compound; space group; system; method; remark; result
trigonal MnFeCo₄Ni₂; P3m1; -2% biaxial strain parallel to (0001); DFT (LDA); -; total magnetic moment per atom 0.94 μB/atom
tetragonal ordered CoSi₀.₅Ge₀.₅; P4/mmm; +2% uniaxial deformation along [110]; DFT (LDA); -; "average DOS within approximately ±0.2 eV of the Fermi level 0.861 states/eV per atom; avg. Fermi velocity v_F 3.041 10⁵ m/s; spin polarization ratio near the Fermi energy -33.20 %; maximum atom-resolved spin moment 0.398 μ_B; strain energy -1.605 meV per atom; axial stress under uniaxial loading (tensile positive) -1.099 GPa"
rhombohedral ZnGeN₂; R3m; -; DFT-PBEsol; -; "cell length a 3.183 Å; lattice parameter c 15.76 Å; density ρ 5.981 g/cc; average nearest-neighbor distance 1.873 Å; d_min(Zn–first shell) 1.959 Å; maximum first-shell Zn–neighbour separation r_max 2.080 Å"
T′-La2CuO4; I4/mmm; -; DFT-PBEsol; -; ΔH_f -2.73 eV atom⁻¹
In3BP4; P-43m; at 1 GPa; DFT-PBE; -; computed E_g (direct) 0.930 eV
CoRu2; Fm-3m; on the lattice of CoCu2; optB88-vdW; -; computed bandgap 0.00 eV
rock-salt YAs; Fm3̄m; -; DFT-PBE; -; bulk elastic modulus 77 GPa
orthorhombic AgInClBr; Amm2; ε = -1.5% along [100], all other strain components zero; rev-vdW-DF2; doubtful; hole effective mass (harmonic mean over directions) 0.797 mₑ